Crystal; Space group; Functional; Remark; Result
monoclinic IrSbP; P21/c; DFT (r2SCAN); -; "Pugh's ratio B/G 1.50; speed of sound (longitudinal) 5.52 km/s; S-wave velocity VS 3.27 km/s; average sound speed v_avg 3.63 km/s; TD 407 K; minimum lattice thermal conductivity 0.95 W/mK"
cubic Na2PtH6; Fm-3m; r2SCAN shifted to the HSE06 gap; -; "direct optical absorption onset E_onset at 10 μm⁻¹ 5.51 eV; direct contribution to the absorption coefficient at 589 nm 0.00 per μm; ideal solar cell efficiency for a 0.5 μm thick absorber with direct absorption only 0.0 %"
orthorhombic Co5B16; Pmma; DFT (r2SCAN); -; "B–B nearest-neighbor distance 1.64 angstrom; closest Co–B contact distance 1.96 angstrom"
orthorhombic NiScGaO4; Imma; r2SCAN+U; -; "elastic constant C44 96.6 GPa; elastic constant C55 92.4 GPa; elastic constant C66 71.7 GPa"
trigonal ZrNiCuAl; P-3m1; DFT (r2SCAN); metallic, and in good metals electrons carry most of the heat; "electron thermal conductivity ke at 300 K (WF law) 25 W/mK; Pugh's ratio B/G 2.00; speed of sound (longitudinal) 6.06 km/s; S-wave velocity VS 3.32 km/s; average sound speed v_avg 3.70 km/s; TD 448 K; minimum lattice thermal conductivity 1.2 W/mK"
monoclinic TiPtCu2; P21/m; DFT (r2SCAN); -; calculated band gap in the presence of spin-orbit coupling 0.00 eV
tetragonal Mg2NiRh2PdZn2; P-4m2; DFT (r2SCAN); -; heat of formation -0.47 eV atom⁻¹
monoclinic MnSi; P21/c; DFT (r2SCAN); -; "resistivity–mean free path product along the worst axis 26.7 ×10⁻¹⁶ Ω m²; spin polarization of the current -47 %"
monoclinic La6PdSe5; C2/m; r2SCAN+rVV10; -; resistivity–mean free path product along the worst axis 55.0 ×10⁻¹⁶ Ω m²
orthorhombic Ca4PdGa3; Pmm2; DFT (r2SCAN); -; "electric field gradient Vzz at Pd -7.84 ×10²¹ V/m²; electric field gradient asymmetry η at the palladium nucleus 0.61; absolute value of the nuclear quadrupole coupling constant of palladium 125 MHz; highest ν_NQR(Pd) 35.3 MHz"
orthorhombic ZrAuB; Cmcm; DFT (r2SCAN); -; "spectral reflectance R(λ) at 450 nm 46 %; spectral reflectance R(λ) at 550 nm 45 %; spectral reflectance R(λ) at 633 nm 51 %; spectral reflectance R(λ) at 650 nm 52 %"
Y2Zr8O19; P-4m2; DFT (r2SCAN); -; "basal-plane hole effective mass 6.9 mₑ; mh* along c 21 mₑ"